DFT results

At the r2SCAN meta-GGA level, Hf₄Zr₅ (I4/mmm) shows a ρ × λ (worst axis) of 8.78 ×10⁻¹⁶ Ω m².
According to r2SCAN shifted to the HSE06 gap, SrLa₂TeO₇ (P2₁/c) has a static refractive index n(0) of 1.95, an electronic part of the relative permittivity (ε_el) of 3.80, a n(589 nm) of 1.98, a Δn (long-wavelength limit) of 0.013, a refractive-index anisotropy at 589 nm of 0.014 and an Abbe number V_d of 43.
At the r2SCAN+rVV10 level, Ag₂Ge₃Br₈ (C2/m) shows an EFG tensor eigenvalue V_zz for Ag of 0.88 ×10²¹ V/m² and a η of the EFG at Ag of 0.23.
According to r2SCAN meta-GGA, YHfAs₂ (R-3m) has a mean imaginary part of the interband dielectric function from 800 to 2500 nm of 7.6.
At the r2SCAN meta-GGA level, Ni₃Cu₄Au₂ (C2/m) shows a total spin magnetic moment with spin-orbit coupling of 0.64 μB per formula unit.
According to r2SCAN meta-GGA, Ru₂IrGa₃ (P4/mmm) has an average atomic basin volume of ruthenium from Bader analysis of 16.0 Å^3, an average atomic basin volume of iridium from Bader analysis of 18.2 Å^3 and an average atomic basin volume of gallium from Bader analysis of 10.4 Å^3.
At the r2SCAN meta-GGA level, Ni₇Sn₂SiP₂ (I4/mmm) shows a Fermi-level DOS including spin-orbit effects of 0.30 per eV per atom.
According to r2SCAN meta-GGA, NbNiPt₂ (Pmmn) has a colour parameter L* of 81, a colour parameter a* of 0.00, a b* (CIELAB color) of -1 and a chroma (C*_ab) of 1.
At the r2SCAN meta-GGA level, FrLiZnS2 (I-4m2) shows an average QTAIM charge of Fr of 0.82 e, an average QTAIM charge of Li of 0.87 e, an average QTAIM charge of Zn of 0.88 e and an average QTAIM charge of S of -1.29 e.
At the r2SCAN+rVV10 level, CsLaGeSe₄ (P2₁) shows a d_NN(Ge–Se) of 2.33 Å, a d_NN(La–Se) of 3.04 Å and a d_NN(Cs–Se) of 3.56 Å.
According to r2SCAN+rVV10, TlPbBr₂Cl (Cmcm) has a V/N of 33 Å³/atom.
According to r2SCAN meta-GGA, YCoAl₁₁ (C2/m) has an ε_1 at 633 nm of -18 and an imaginary part of the dielectric constant at a wavelength of 633 nm of 32.